First-principles data

Calculations on the aqueous cleavage of the Si-O bond of Si(CH2NH2)(OH)2-OSiH3 (a cluster model of a low-k film or a silane's monolayer) by water (helped by H3PO4) (3 additional explicit water molecules, 1 M etchant, associative mechanism) with ωB97M-V/SMD//B3LYP-D4 (remark: this method missed its lab check) yield an electronic energy of the reactant complex relative to the separated reactants of -116.0 kJ/mol, an electronic energy of the first transition state relative to the separated reactants (Si-O forms) of -87.6 kJ/mol, an electronic energy of the first intermediate relative to the separated reactants (adduct) of -91.5 kJ/mol, an electronic energy of the second transition state relative to the separated reactants (H transfer) of -67.4 kJ/mol, an electronic energy of the second intermediate relative to the separated reactants (adduct) of -76.9 kJ/mol and an electronic energy of the third transition state relative to the separated reactants (Si-O breaks and H transfer) of -62.6 kJ/mol.
Calculations on the gas-phase dissociative electron attachment e⁻ + nOctSH → CH3CH2CH2CH2CH2CH2CH2⁻ + CH2SH (parent molecule: 1-octanethiol) with CCSD(T)//ωB97X-D3(BJ) (remark: not checked against measurements) yield a thermochemical threshold energy at 0 K of 3.47 eV.
Calculations on polar orthorhombic (Pca21) HfO2 with Gd on 3.12% of the cation sites and F on 1.56% of the anion sites (σ = 0, single SQS configuration, Hf31GdO63F) with r2SCAN+rVV10 (remark: not checked against measurements; 4f levels left out) yield a theoretical band gap (counting any defect levels) of 4.94 eV.
With HSE06 + Boltzmann transport with a constant mean free path, we obtain for SrIn4 [No. 139] (r2SCAN lattice parameters and atomic positions) (remark: the same calculation in r2SCAN missed its lab check; so anisotropic that a polycrystal's value can lie far from the mean) an apparent carrier density from the size of the mean Hall coefficient at 295 K of 0.862 ×10²² cm⁻³ and a Hall mobility at 295 K per nm of mean free path of 2.53 cm²/(V s).
Calculations on C in place of one Zr atom 4.6 Å below the Si-terminated ZrSi2(021) surface (axes c < a < b, C relaxes off the site) with BEEF-vdW on rescaled rev-vdW-DF2 geometries (remark: the same calculation in rev-vdW-DF2 missed its lab check on pure metals) yield a substitution energy (C taken from gaseous CH4 minus 2 H2, Zr returned to solid Zr) of 6.53 eV.
Calculations on ring cleavage of surface-bound cyclo[C(O)CCHCHCCHCHCH2] to give the open-chain species CCHCHCCHCHCH2CO* on Rh(211) with harmonic transition-state theory on optB88-vdW//rev-vdW-DF2 (remark: the same calculation in rev-vdW-DF2 missed its lab check on barriers) yield a log10 of the forward rate constant in s⁻¹ (200 °C) of 9.6, a log10 of the forward rate constant in s⁻¹ (300 °C) of 10.2, a log10 of the forward rate constant in s⁻¹ (400 °C) of 10.7 and a log10 of the backward rate constant in s⁻¹ (300 °C) of 0.6.
Calculations on O on N's site next to Si on N's site in β-Si3N4 [P63/m] (charge -2, on the N site with 3 Si at 1.73 to 1.74 Å) with r²SCAN (remark: such values missed their lab check; the frozen core may make Si's shifts 10 to 20% too large) yield an initial-state Si 2p binding-energy shift from the perfect crystal (one atom 1.2 Å from the defect's centre) of -2.09 eV, an initial-state Si 2p binding-energy shift from the perfect crystal (one atom 1.3 Å from the defect's centre) of -4.63 eV, an initial-state Si 2p binding-energy shift from the perfect crystal (one atom 2.2 Å from the defect's centre) of -2.08 eV, an initial-state Si 2p binding-energy shift from the perfect crystal (one atom 2.6 Å from the defect's centre, the lower in value of 2 sorts there) of -1.89 eV, an initial-state Si 2p binding-energy shift from the perfect crystal (one atom 2.6 Å from the defect's centre, the higher in value of 2 sorts there) of -1.16 eV and an initial-state Si 2p binding-energy shift from the perfect crystal (one atom 3.2 Å from the defect's centre) of -1.54 eV.
Calculations on non-polar orthorhombic (Pbcn) Hf0.5Zr0.5O2 with Sc on 6.25% of the cation sites and compensating vacancies on 1.56% of the O sites (clamped to the polar phase's (001) plane at -2% biaxial strain, in its own lowest orientation, one quasi-random Hf15Zr15Sc2O63 cell) with r2SCAN+rVV10 yield an effective coordination number of O of 2.9 and a mean bond length of O of 2.078 Å.
With r2SCAN+rVV10, we obtain for a free-standing Hf0.5Zr0.5O2 slab (parent phase: monoclinic P21/c, orientation: (110), cation layers: 16) (Hf/Zr/Hf/Zr plane sequence, bare faces) (remark: this method missed its lab check) a change from the bulk in the spacing between cation layers 13 and 14 (counted from the face with the higher vacuum level) of -4.3 %, a change from the bulk in the spacing between cation layers 14 and 15 (counted from the face with the higher vacuum level) of 7.0 % and a change from the bulk in the spacing between cation layers 15 and 16 (counted from the face with the higher vacuum level) of -15.9 %.
With RPBE//rev-vdW-DF2, we obtain for H2 adsorbed on Mo(321) (remark: the same calculation in rev-vdW-DF2 missed its lab check on binding energies) a harmonic free energy of adsorption at 10 Pa (200 °C) of 0.69 eV, a harmonic free energy of adsorption at 10 Pa (300 °C) of 0.88 eV and a harmonic free energy of adsorption at 10 Pa (400 °C) of 1.08 eV.
Calculations on an isolated Cl⁰–Pd⁰ atom pair (lowest-lying state found, central collision (b = 0), energy in the centre-of-mass frame) with scalar-relativistic Hartree-Fock (remark: not checked against measurements) yield a distance of closest approach (at 1000 eV) of 0.562 Å and a distance of closest approach (at 3000 eV) of 0.3839 Å.
With ωB97M-V//ωB97X-D3(BJ), we obtain for the gas-phase dissociation Sb(OMe)⁺ → Sb⁺ + OCH3 (remark: not checked against measurements; an atom's spin-orbit lowering may be too small) a dissociation energy at 0 K of 3.35 eV.
With HSE06-D3//r2SCAN+rVV10, we obtain for α-cristobalite SiO2(101) with 4.9 F per nm² and adsorbed AlCl3 (associative (non-dissociative) adsorption at 0.61 nm⁻²) (remark: not checked against measurements; counts from the monomer, though the vapour can be largely dimers) an adsorption energy (negative if bound) of -0.75 eV.
Calculations on AuCu3-type YIn3 [No. 221] (single-crystalline, specularity parameter p = 0, average over crystal orientations) with r2SCAN + a Boltzmann size-effect model (remark: not checked against measurements; its bulk resistivity comes from a calculation that missed its lab check) yield a square-wire resistivity at 295 K (5 nm wide) of 35.8 μΩ cm, a square-wire resistivity at 295 K (10 nm wide) of 24.4 μΩ cm, a square-wire resistivity at 295 K (20 nm wide) of 18.7 μΩ cm and a square-wire resistivity at 295 K (50 nm wide) of 15.3 μΩ cm.
Calculations on diffusion of the Si vacancy along the coincidence interface of Si-terminated CoSi2(111) with Ru(0001) (surface cell ratio 7:13, misorientation 5.2°, Ru strain ε1 = 2%, ε2 = 2%) with GGA-PBEsol (remark: the same calculation in r2SCAN missed its lab check; an idealized interface) yield a segregation energy from the same defect in bulk CoSi2 (negative if bound) of -0.60 eV.
Calculations on a surface Al atom (bonded to 5 O; 1.4 Å below the adsorbate-free surface's top heavy atom) beside the adsorbed product of the step O-MoCl4* + H2O → O-MoCl3(OH)* + HCl (earlier: MoCl5 binds at O-H and loses Cl as HCl) on hydroxylated α-Al2O3 (0001) facet with bridge-bonded OH at a surface concentration of 15.3/nm² (0.73 nm⁻² coverage) with r2SCAN ΔSCF on r2SCAN+rVV10 geometries (remark: its lab check passed, but had no case like this; its calibration, in a metal, may not carry over; the product may have lower forms) yield a core-level Al 2p3/2 binding energy (from the vacuum level of the adsorbate-free surface, calibrated to one measured line) of 77.89 eV.
With r²SCAN, we obtain for a Ga atom (bonded to 4 O at 1.79 to 1.88 Å) in amorphous Ga2O3 (defect-free, quenched sample 1) (remark: such values missed their lab check; a learned potential made the glass) a quadrupole coupling C_Q of ⁷¹Ga of -13.5 MHz and a field-gradient asymmetry η of 0.58.
With BEEF-vdW on rescaled rev-vdW-DF2 geometries, we obtain for Al in place of one Si atom 4.5 Å below the Si-terminated hexagonal MoSi2(10-11) surface (remark: the same calculation in rev-vdW-DF2 missed its lab check on pure metals) a substitution energy (Al taken from solid Al, Si returned to solid Si) of 0.08 eV.
Calculations on an ordered monolayer of the thiol C4H10S (R-SH → RS* + ½ H2, R = butyl) on bare Ir(111) (3.93 molecules per nm², 1 per cell) with optB88-vdW on rev-vdW-DF2 geometries (remark: this kind of calculation missed its lab check; such changes were mostly too negative; noisy by about 0.05 eV) yield a change in work function on coating of -1.95 eV.
Calculations on the reaction O-H* + HfCpCl3 → O-Hf(C5H5)Cl2* + HCl (HfCpCl3 = trichloro(cyclopentadienyl)hafnium) on hydroxylated monoclinic ZrO2(-111), with 4.5 bridging OH per nm² (1.33 nm² cell) with optB88-vdW//r2SCAN+rVV10 (remark: r2SCAN+rVV10 missed its lab check on barriers; a higher saddle may lie on the way; an unconfirmed saddle) yield a transition-state energy (relative to the separated reactants) of -1.33 eV.
Calculations on C on O's site next to C on O's site in monoclinic HfO2 [P21/c] (charge -2, at a 4-fold site of O and a 3-fold site of O, C1 symmetry, local vibrational mode: the 2nd highest of 2) with HSE06 at r2SCAN's lattice (remark: its lab check passed, but had no case like this; may lie within the host's longitudinal optical band) yield a harmonic wavenumber of 837 cm-1.
With r2SCAN+rVV10 on rescaled rev-vdW-DF2 geometries, we obtain for Ni/Si-terminated NiSi(111) with one Si atom 0.3 Å below the surface replaced by Cl (shortest axis b, longest axis c, chlorine relaxes out of the lattice site) (remark: the same calculation in rev-vdW-DF2 missed its lab check on pure metals) a substitution energy (Cl taken from gaseous HCl minus ½ H2, Si returned to solid Si) of -0.03 eV and a segregation energy (from the like site 4.9 Å deep, negative if this site is favored) of -3.22 eV.
With HSE06 ΔSCF on r2SCAN geometries, we obtain for a Ga atom (neighbours O at 1.87, 1.90, 1.92 and 2.01 Å; H at 1.78 Å; nearest metal Ga at 3.13 Å; 1.78 Å from the defect) at an O vacancy holding one H (charge -1; as H on metal; the missing O was bonded to 1 In and 2 Ga; nearest metals Zn at 1.7 Å, In at 1.8 Å, In at 2.3 Å, In at 2.4 Å and Ga at 3.5 Å) in amorphous In-Ga-Zn oxide (In:Ga:Zn = 4:1:1) (remark: not checked against measurements; a learned potential made the glass; metals trap two of the electrons, and in HSE06 such forms are almost never as stable as charge +1; without the cell's charged background, about 0.2 eV higher per unit of positive charge) a core-level Ga 2p binding-energy shift (relative to its element's mean in the defect-free film) of -0.08 eV.
Calculations on TiO2:Ge (α-PbO2 structure, 6 Ge_Ti in the 8-f.u. cell) (one quasi-random cell, stress-free, space group Pc) with r2SCAN+rVV10 (remark: not checked against measurements; the α-PbO2-type cell's phonons weren't tested) yield a shortest lattice constant of 4.386 Å, a middle lattice constant of 4.798 Å, a longest lattice constant of 5.348 Å, a volume per formula unit of 28.13 Å³ and a largest displacement from an ideal site of 0.11 Å.